{"formula": "AgI", "sg": "Fm-3m", "xc": "PBE+D4", "formation enthalpy [eV atom⁻¹]": -0.45, "experiment": "AgI (iodargyrite, P63mc): formation enthalpy = -14.91 kcal/mol (298 K)"}
{"formula": "Ni2GaO4", "sg": "Fd-3m", "xc": "PBE+U", "formation enthalpy [eV atom⁻¹]": -1.55}
{"formula": "In3GaSe3S", "sg": "P3m1", "xc": "r2SCAN+D4", "remark": "doubtful: it includes the strain energy of another functional's geometry", "formation enthalpy [eV atom⁻¹]": -0.67}
{"formula": "Sr2ZrTiO6", "sg": "P4/mmm", "xc": "LAK", "remark": "doubtful: it includes the strain energy of another functional's geometry", "formation enthalpy [eV atom⁻¹]": -3.54}